Simulation summary

We ran r²SCAN+rVV10 on Sr3Ge2O7 (space group P21/c) and found that its total magnetic moment per atom is 0.0 μ_B/atom.